Simulation summary

Task: estimate the RPBE ΔSCF on r2SCAN+rVV10 geometries result for a C atom (bonded to 3 H and C; one of 4 alike) of intact adsorbed Zr(NEtMe)4 on bare Cu(111) surface (coverage 0.67 per nm²) (remark: its lab check passed, but had no case like this; the hole is probably overscreened in this small cell; a charge-transfer final state, so the main line may lie higher).
Answer: EB(C 1s) (EF = 0, calibrated to one experimental line) 285.64 eV

Task: estimate the HSE06 ΔSCF on r2SCAN+rVV10 geometries result for a C atom (bonded to H and 2 C) of intact adsorbed acetylacetone (enol) on fluorinated (001)-oriented m-HfO2 slab with 7.6 bridge-bonded F atoms per nm² (coverage 0.95 per nm²) (remark: its lab check passed, but had no case like this; one of several forms of this termination; the surface is metastable, as it has a lower form).
Answer: C 1s binding energy (referenced to the vacuum level of the adsorbate-free surface, calibrated to one measured line) 290.82 eV

Task: estimate the r2SCAN ΔSCF on r2SCAN+rVV10 geometries result for a C atom (bonded to H and 2 C; one of 5 alike) of intact adsorbed aniline on amorphous Si3N4 terminated with 4.3 F and 4.3 NH per nm² (coverage 0.86 per nm²) (remark: its lab check passed, but had no case like this; one small patch, and a learned potential made the glass; the surface is metastable, as it has a lower form).
Answer: C 1s binding energy (referenced to the vacuum level of the adsorbate-free surface, calibrated to one measured line) 289.95 eV

Task: estimate the HSE06 ΔSCF on r2SCAN+rVV10 geometries result for a C atom (in C2H5S; bonded to 3 H and C) of reacted EtSH (split into C2H5S (on Al) and H (on O)) on bare α-Al2O3(1-102) (coverage 0.82 per nm²) (remark: its lab check passed, but had no case like this; other products may be lower).
Answer: C 1s binding energy (referenced to the vacuum level of the adsorbate-free surface, calibrated to one measured line) 289.99 eV

Q: What does HSE06 ΔSCF on r2SCAN+rVV10 geometries give for a C atom (in a molecule with no bond to the surface; bonded to 3 H and N; one of 8 alike) of intact adsorbed Mo(NMe2)4 on α-cristobalite SiO2(101) with 4.9 single silanols per nm² (coverage 0.61 per nm²) (remark: its lab check passed, but had no case like this)?
A: The C 1s binding energy (referenced to the vacuum level of the adsorbate-free surface, calibrated to one measured line) is 290.72 eV.

Q: What does r2SCAN ΔSCF on r2SCAN+rVV10 geometries give for a C atom (in C2H5Zn; bonded to 2 H, C and Zn) of the adsorbed product of the step ZnEt2 → ZnEt* + Et* on bare w-ZnO(10-10) (coverage 0.75 per nm²) (remark: its lab check passed, but had no case like this; the product may have lower forms)?
A: The C 1s binding energy (referenced to the vacuum level of the adsorbate-free surface, calibrated to one measured line) is 289.25 eV.